First-principles data

Formula  Space group  Functional  Formation energy per atom [eV atom⁻¹]
trigonal NiAuBi2  P-3m1  r2SCAN  0.0